With r2SCAN, we obtain for a Zn atom (neighbours O at 1.89, 1.93, 2.03 and 2.04 Å; nearest metal In at 2.90 Å; 4.15 Å from the defect) at interstitial H (charge 0; as H on metal; nearest metals In at 2.3 Å, In at 2.5 Å, In at 2.6 Å, Ga at 2.7 Å and In at 2.8 Å) in amorphous InGaZnO4 of low density (4.75 g/cm³) (remark: a learned potential made the glass; the structure isn't a minimum in HSE06; this form is never the stable one in HSE06) a s-channel spin population in the atom's projector augmented-wave sphere of 0.004 electrons, a n$_{p}$↑ − n$_{p}$↓ within the atomic PAW sphere of 0.007 electrons and a local d spin magnetization in the PAW sphere of 0.004 electrons.
Calculations on H$_{2}$O + Sc(OH)$_{2}$(OScF(OH)(H$_{2}$O))(H$_{2}$O) = ScF(OH)$_{2}$(H$_{2}$O) + Sc(OH)$_{3}$(H$_{2}$O) (aqueous, left to right) (1 M in pure H2O, no dissociation, no explicit solvent waters) with LC-ωPBE-D3(BJ)/SMD//B3LYP-D4 (remark: checked against only a few measurements) yield a reaction Gibbs energy Δ$_{r}$G at 25 °C of 40.8 kJ/mol.
Calculations on the second intermediate in the aqueous cleavage of the Si-O bond of Si(OSiH3)3-OH (a cluster model of SiO2) by HF with acetic acid (3 further explicit waters, etchant at 1 mol/L, its parts already together, associative path; at this point: adduct) with ωB97M-V/SMD//B3LYP-D4 yield a Wiberg bond order (WBO) of the silicon–oxygen bond to the leaving group of 0.41, an intrinsic atomic orbital (IAO) charge on the Si center of 1.91 e, an IAO atomic charge on the departing O atom of -0.70 e and a bond order (Wiberg) of the new Si–F linkage of 0.48.
With DD-PBE0, we obtain for chlorine incorporated in place of oxygen in an amorphous oxide of In, Ga and Zn in the atomic ratio 3:2:1 (oxygen site, original nearest neighbors: Zn 2.01 Å, In 2.04 Å, In 2.10 Å) (remark: a learned potential made the glass; not checked against measurements; one site in one model) a reaction energy for filling the oxygen vacancy with ½Cl$_{2}$ (charge state 0 → +1, Fermi level at the CBM, negative if favorable) of -1.31 eV and a reaction energy for filling the oxygen vacancy with ½Cl$_{2}$ (charge state +2 → +1, Fermi level at the CBM, negative if favorable) of -1.93 eV.
Calculations on the reaction [Ru(NH$_{2}$OH)(H$_{2}$O)$_{5}$]³⁺ ⇌ [Ru(NH$_{2}$OH)(OH)(H$_{2}$O)$_{4}$]²⁺ + H⁺ in aqueous solution (ligand, in any protonation state: hydroxylamine) with r²SCAN-D4/SMD//B3LYP-D4 with 12 explicit outer waters (remark: the same calculation in ωB97M-V/SMD missed its lab check; the method's mean absolute error on like measurements is 2.6 log units; a structure keeps a stray imaginary mode) yield an acid ionization constant (pK_a) at 25 °C of -3.0.
Calculations on the interstitial-interstitial C–N complex in copper dialuminide [I4/mcm] (theta-phase crystal structure, 96 atomic sites per supercell) with RPBE on rescaled r²SCAN geometries (remark: not checked against measurements) yield an E$_{b}$ of the most stable configuration found (E$_{b}$ > 0 for attraction) of 0.213 eV.
With HSE06 on r²SCAN+rVV10 geometries, we obtain for a free-standing (011) film of 8 cation layers cut from monoclinic (P21/c) HfO2 (with 1 × (O added as a peroxide) on each face per 37 Å² cell) (remark: not checked against measurements; the k-mesh can miss a band edge) an electron affinity from the bulk CBM, averaged over both surfaces of 2.77 eV.
Calculations on the gas-phase dissociative electron attachment e⁻ + GaMe2(hfac) → GaMe2⁻ + hfac (hfac: hexafluoroacetylacetonato) with r²SCAN-D4//ωB97X-D3(BJ) (remark: not checked against measurements) yield a thermodynamic threshold (T = 0 K) of 3.96 eV.
Calculations on the gas-phase silylation reaction TaF$_{5}$ + SiHCl$_{3}$ → Ta(SiCl$_{3}$)F$_{4}$ + HF with transition-state theory with Eckart tunneling on PW6B95-D3(BJ)//ωB97X-D3(BJ) (remark: not checked against measurements) yield a log₁₀ of the second-order rate constant (cm³ molecule⁻¹ s⁻¹) in the infinite-pressure limit at 100 °C of -38.4, a log₁₀ of the second-order rate constant (cm³ molecule⁻¹ s⁻¹) in the infinite-pressure limit at 200 °C of -33.4, a log₁₀ of the second-order rate constant (cm³ molecule⁻¹ s⁻¹) in the infinite-pressure limit at 300 °C of -30.2 and a log₁₀ of the second-order rate constant (cm³ molecule⁻¹ s⁻¹) in the infinite-pressure limit at 400 °C of -27.8.
With B3LYP-D4/C-PCM, we obtain for the first transition state in the aqueous cleavage of the Si-C bond of Si(OH)3-CH(SiH3)2 (a cluster model of SiC or SiCO) by HF (3 further explicit waters, etchant at 1 mol/L, associative path; at this point: Si-F forms) a d(Si–C) for the bond to the leaving group of 1.869 Å, an imaginary frequency magnitude of 156 1/cm, a length of the partially formed Si-F bond of 2.179 Å and a bond angle between the attacking and departing groups of 83 deg.
With transition-state theory with Eckart tunneling on r²SCAN-D4//ωB97X-D3(BJ), we obtain for the gas-phase ligand exchange MoCp(CO)2(NO) + AlH3 → MoH(CO)2(NO) + AlH2Cp (remark: not checked against measurements; in ωB97M-V at 300 °C it's limited by the products' separation, so only an upper bound; one step's saddle wasn't found in DFT) a log₁₀ of the second-order rate constant (cm³ molecule⁻¹ s⁻¹) in the infinite-pressure limit at 100 °C of -37.7, a log₁₀ of the second-order rate constant (cm³ molecule⁻¹ s⁻¹) in the infinite-pressure limit at 200 °C of -31.1, a log₁₀ of the second-order rate constant (cm³ molecule⁻¹ s⁻¹) in the infinite-pressure limit at 300 °C of -26.8 and a log₁₀ of the second-order rate constant (cm³ molecule⁻¹ s⁻¹) in the infinite-pressure limit at 400 °C of -23.7.
Calculations on the aqueous cleavage of the Si-Si bond of Si(SiH3)2(OH)-SiH3 (a cluster model of silicon) by water (4 further explicit waters, in pure water, associative path) with ωB97M-V/C-PCM//B3LYP-D4 (remark: this method missed its lab check; in ωB97M-V/SMD it lies below a neighboring minimum, so is no barrier from that side) yield a Gibbs free energy of the second transition state (H transfer) relative to the separated reactants at 25 °C of 105.0 kJ/mol and a Gibbs free energy of the fourth transition state (2 H transfers) relative to the separated reactants at 25 °C of 102.2 kJ/mol.
With PBEsol, we obtain for vacancy-mediated Pd diffusion on the Al sublattice in aluminum [Fm-3m] (path: the lowest for long-range travel) a diffusion barrier of 0.93 eV.
With r²SCAN on r²SCAN+rVV10 geometries, we obtain for intact adsorbed tBuNH2 on O-precovered Ru(0001) (0.25 ML, hcp sites, 2×2) (coverage 0.99 × 10¹⁴ cm⁻²) a post-adsorption work function φ of 4.17 eV.
Calculations on an ordered alloy formed by replacing 1 out of every 4 Al atoms with B in aluminum nitride [P6$_{3}$mc] (wurtzite-type, uncharged Al$_{3}$BN$_{4}$ cell in space group P3m1 with full (0001) monolayers of B) with RPBE yield a mean lattice parameter ⟨a⟩ (host-cell basis) of 3.029 Å and an average lattice parameter c referred to the host unit cell of 4.881 Å.
With r2SCAN, we obtain for an In atom (neighbours O at 2.15, 2.15, 2.22, 2.33 and 2.44 Å; H at 1.91 Å; nearest metal Zn at 3.16 Å; 1.91 Å from the defect) at interstitial H (charge -1; as H on metal; nearest metals In at 1.9 Å, In at 2.1 Å, In at 3.6 Å, In at 3.7 Å and In at 3.8 Å) in amorphous indium-zinc oxide (2:1 In:Zn) (remark: not checked against measurements; a learned potential made the glass; usually not the lowest form at this charge; without the cell's charged background, about 0.2 eV higher per unit of positive charge; with the core hole its sign may differ) an initial-state In 1s core-level shift (CLS) from the mean In binding energy in the defect-free film of 0.21 eV and an In 1s binding energy shift in the initial-state approximation, relative to the same atom without the defect of -0.03 eV.
Calculations on the gas-phase dissociation EtC≡CEt → CH3CHCCCH2CH3 + H (parent molecule: 3-hexyne) with B2GP-PLYP-D3(BJ)//ωB97X-D3(BJ) (remark: not checked against measurements) yield a bond strength (BDE, 0 K) of 3.66 eV.
Calculations on gaseous CuCl(vtms) (name: chloro(vinyltrimethylsilane)copper) with r²SCAN-D4//ωB97X-D3(BJ) (remark: not checked against measurements; the double hybrid and the other functionals disagree) yield a vertical IP of 8.88 eV and an adiabatic ionization energy (rearranged cation) of 8.54 eV.
With transition-state theory with Eckart tunneling on ωB97M-V//ωB97X-D3(BJ), we obtain for the gas-phase formation of Co(CH$_{3}$O)(CO)$_{3}$ and CH$_{3}$CHCH$_{2}$ from Co(CH$_{2}$CHCH$_{2}$)(CO)$_{3}$ and CH$_{3}$OH by protonolysis (remark: this method missed its lab check on rates; needs a change of spin, so may be far slower) a log10 of the high-pressure-limit rate constant (cm³ molecule⁻¹ s⁻¹) for the triplet pathway at 100 °C of -26.0, a log10 of the high-pressure-limit rate constant (cm³ molecule⁻¹ s⁻¹) for the triplet pathway at 200 °C of -23.1, a log10 of the high-pressure-limit rate constant (cm³ molecule⁻¹ s⁻¹) for the triplet pathway at 300 °C of -21.2 and a log10 of the high-pressure-limit rate constant (cm³ molecule⁻¹ s⁻¹) for the triplet pathway at 400 °C of -19.8.
With ωB97M-V//ωB97X-D3(BJ), we obtain for gaseous Zr(tBu)Cl3 (name: (tert-butyl)trichlorozirconium) a contribution of zirconium 4d atomic orbitals to the molecular orbital holding the excess electron in the relaxed anion of 76 %, a contribution of chlorine 3p atomic orbitals to the molecular orbital holding the excess electron in the relaxed anion of 9 %, a contribution of zirconium 5s atomic orbitals to the molecular orbital holding the excess electron in the relaxed anion of 6 %, a fraction of the relaxed anion's excess-electron orbital outside the occupied free-atom shells of 6 % and a r.m.s. radius of the attached electron's orbital in the geometry-optimised anion of 1.6 Å.
Calculations on the asymmetric 46.8° grain boundary (1 -12 8)/(14 -3 2) (Σ19) in fcc Rh with PBEsol + Landauer transport (remark: the same calculation in r2SCAN missed its lab check) yield a specific resistance of 0.338 fΩ m², an average probability that an electron coming from the (1 -12 8) grain is reflected of 43.8 %, an average probability that an electron coming from the (14 -3 2) grain is reflected of 44.6 % and a specific Landauer conductance (per unit area) of 1.306 ×10¹⁵ S/m².
Calculations on the gas-phase dissociative electron attachment e⁻ + NbO(OMe)3 → NbO(OMe)2 + OCH3⁻ with PBE0-D3(BJ)//ωB97X-D3(BJ) (remark: not checked against measurements) yield a thermodynamic threshold (T = 0 K) of 3.06 eV.
Calculations on an O atom (bonded to 4 In at 2.02 to 2.63 Å) in amorphous phase of In-Ga-Zn-O with 10:1:1 cation stoichiometry (pristine structure from quench run 3) with r2SCAN (remark: such values missed their lab check; a learned potential made the glass) yield a C_Q (e²qQ/h) of ¹⁷O of 3.34 MHz and an asymmetry parameter η of the electric field gradient tensor of 0.69.
Calculations on an interstitial H atom paired with a N atom occupying a C lattice site (H$_{\mathrm{i}}$–N$_{\mathrm{C}}$) in 4H-silicon carbide (at a cubic (k) C lattice site, total spin moment 1 μB in the +1 charge state and 0 μB in the 0 charge state) with DD-r²SCAN + one-dimensional multiphonon theory with HSE06 coupling (remark: one charge is never the lowest (negative U); other routes probably dominate; such values missed their lab check badly, and real capture can be far faster) yield a direct multiphonon electron capture cross-section at 300 K, charge state +1 of 1.5e-22 cm².
With r²SCAN+rVV10, we obtain for hydridodimethylaluminium adsorbed on SiOCH model surface of methylated a-SiO$_{2}$ (2.8 Si-CH$_{3}$/nm², 1.4 OH/nm²) (1.45 nm² supercell) (remark: one patch of a glass that a learned potential made; the slab may have a lower form) a d(Al_ads–O_surf), shortest of 2.02 Å and a net Bader charge of the adsorbed molecule of 0.06 e.
Calculations on the surface step CoCl* + H* → Co* + HCl* on the Co/Si-terminated CoSi(100) surface with RPBE//rev-vdW-DF2 (remark: the saddle is mainly another motion than the bond's breaking) yield an activation energy relative to the separately adsorbed reactants of 1.70 eV.
Calculations on an interstitial H atom (H$_{\mathrm{i}}$) in zinc-blende gallium arsenide [F-43m] (charge +1, defect conc. 1E20 cm-3, w/o free-carrier scattering) with PBEsol (partly with r²SCAN force constants) + T-matrix and Boltzmann transport (remark: the same calculation in r2SCAN missed its lab check on dopants that give free carriers; the defect's scattering is probably a little low; from a small supercell, whose images affect the defect strongly; rough, as an atom is too loosely held to be harmonic) yield a mean defect scattering rate of 0.5 THz phonons of 0.14 ns⁻¹, a mean defect scattering rate of 1 THz phonons of 5.8 ns⁻¹, a mean defect scattering rate of 1.5 THz phonons of 100 ns⁻¹, a mean defect scattering rate of 2 THz phonons of 45 ns⁻¹, a mean defect scattering rate of 3 THz phonons of 31 ns⁻¹ and a mean defect scattering rate of 4 THz phonons of 5.9 ns⁻¹.
With a mean-field microkinetic model on RPBE//rev-vdW-DF2 (worse than guessing on published processes), we obtain for thermal ALD Mo on Mo(110), pulse sequence MoCl$_{5}$ → 1,3-cyclohexadiene (doses: 10 Pa for 2 s then 100 Pa for 10 s, with 5 s purges, chd: 1,3-cyclohexadiene) (remark: this model missed its lab check; no growth of Mo, with solid MoCl2 favoured; that may be false, as this functional puts deposition too far uphill) a net areal density of Mo atoms added per cycle at 100 °C of 0.00 atoms/nm², a net areal density of Mo atoms added per cycle at 200 °C of 0.00 atoms/nm² and a net areal density of Mo atoms added per cycle at 300 °C of 0.00 atoms/nm².
Calculations on the reaction H2(g) → H* + H* (dissociative adsorption; H goes to the Ga adatom and H to the Ga rest atom) at an adatom and the nearest rest atom (bare Ga and bare Ga) on bare GaN(0001)-2×2 surface with Ga adatoms (1.05 nm² surface cell) with rev-vdW-DF2//r²SCAN+rVV10 (remark: r2SCAN+rVV10 missed its lab check on barriers) yield an activation energy from the adsorbed state of 0.34 eV, a ΔE$_{TS}$ with reactants at infinite separation as reference of 0.22 eV, a reverse activation energy of 1.30 eV and an overall kinetic barrier (largest cumulative energy climb between any state and a later one) of 0.34 eV.
Calculations on the band of the Mo-Cl stretch of Cl bonded to Mo (mixed with the skeletal bend at Mo bonded to Cl, Ge and two O; one mode per cell) at the reacting site after the step Ge-H* + MoO2Cl2 → Ge-MoO2Cl* + HCl on Ge(100)-(2×1), with one H on each dimer atom (1.3 nm² cell) with r²SCAN+rVV10 (remark: the product may have lower forms) yield a mean bond distance of the stretching bonds of 2.267 Å, a Cartesian interatomic force constant along the bond of 15.3 eV/Å² and a portion of the band attributable to the stated motion of 77 %.
With r2SCAN, we obtain for one oxygen atom introduced into the amorphous Ta$_{2}$N structure (single cell, lowest-energy site, Ta neighbors at 2.07, 2.11, 2.12 and 2.14 Å) (remark: a learned potential made the glass) an atoms-in-molecules (AIM) net charge on the O atom of -1.30 e, an approximate partial volume of O of 3.9 Å^3 and a largest displacement of any host atom (here N) of 1.25 Å.
With RPBE//rev-vdW-DF2, we obtain for the surface step NH$_{3}$* + F* → NH$_{2}$* + HF* on the Al/Co-terminated (110) face of CoAl (remark: not checked against measurements) a reaction energy at infinite separation of the adsorbed species of 0.79 eV.